{"compound": "Sc5Se6", "space_group": "C2/m, no. 12", "system": "neutral missing Se atom, under Se-rich conditions, 4i site with fractional coordinates 0.25, 0, 0.75", "method": "r2SCAN", "unrelaxed formation energy [eV]": 4.47, "change of net moment [μB]": 0.0}
{"compound": "LaAlO3", "space_group": "I4/mcm, no. 140", "system": "neutral missing O atom, 8h site at (0.23, 0.72, 0), O-rich conditions", "method": "r2SCAN", "unrelaxed formation energy [eV]": 6.74, "change of net moment [μB]": 0.0}
{"compound": "ZrCoSi", "space_group": "Pnma", "system": "neutral Co vacancy, Co-rich", "method": "r2SCAN", "unrelaxed formation energy [eV]": 2.04, "change of net moment [μB]": -1.4}
{"compound": "Ru2Al3", "space_group": "I4/mmm, no. 139", "system": "neutral missing Ru atom, ruthenium-rich environment", "method": "r2SCAN", "unrelaxed formation energy [eV]": 2.82, "change of net moment [μB]": 0.0}
{"compound": "3C-GaP", "system": "neutral missing Ga atom, gallium-rich environment", "method": "r2SCAN", "unrelaxed formation energy [eV]": 5.00}
{"compound": "GeNb3S6", "space_group": "P63/mcm, no. 193", "system": "neutral missing Ge atom, germanium-rich environment", "method": "r2SCAN", "unrelaxed formation energy [eV]": 0.44, "change of net moment [μB]": 0.0}
{"compound": "LaNiGa2", "space_group": "Cmmm, no. 65", "system": "neutral missing Ga atom, lattice site 2a (0 0 0), μ_Ga at the Ga-rich limit", "method": "r2SCAN", "unrelaxed formation energy [eV]": 2.28, "change of net moment [μB]": 0.0}
{"compound": "PrNi4B", "space_group": "P6/mmm, no. 191", "system": "neutral missing Ni atom, 2c site (1/3, 2/3, 0), Ni-rich conditions", "method": "r2SCAN", "unrelaxed formation energy [eV]": 1.07, "change of net moment without 4f moments [μB]": 0.0}
{"compound": "Co3GaC", "space_group": "Pm-3m, no. 221", "system": "neutral missing Co atom, cobalt-rich environment", "method": "r2SCAN", "unrelaxed formation energy [eV]": 1.18, "change of net moment [μB]": -2.5}
{"compound": "Al4SiC4", "space_group": "P63mc", "system": "neutral C vacancy, site 2b at 1/3 2/3 0.98, C-rich", "method": "r2SCAN", "unrelaxed formation energy [eV]": 3.58, "change of net moment [μB]": 0.0}
{"compound": "CdAlAsSe", "space_group": "R3m, no. 160", "system": "neutral missing Cd atom, cadmium-rich environment", "method": "r²SCAN+rVV10", "unrelaxed formation energy [eV]": 3.46}
{"compound": "ErZn11Al", "space_group": "C2/m, no. 12", "system": "neutral missing Al atom, aluminum-rich environment", "method": "r2SCAN", "unrelaxed formation energy [eV]": 0.89}